Q: What does r2SCAN meta-GGA give for orthorhombic AsNiTa (space group Pnma)?
A: The ρλ along the worst axis is 52.3 ×10⁻¹⁶ Ω m².

Q: What does r2SCAN meta-GGA give for tetragonal Ca2Ge3Ni4Ru (space group P-4m2)?
A: The ρλ along the worst axis is 77.7 ×10⁻¹⁶ Ω m².

Q: What does r2SCAN meta-GGA give for orthorhombic Ga5La2Pd5 (space group Pmmm)?
A: The ρλ along the worst axis is 15.2 ×10⁻¹⁶ Ω m².

Q: What does r2SCAN meta-GGA give for orthorhombic Au4Ga4La3 (space group Immm)?
A: The ρλ along the worst axis is 31.3 ×10⁻¹⁶ Ω m².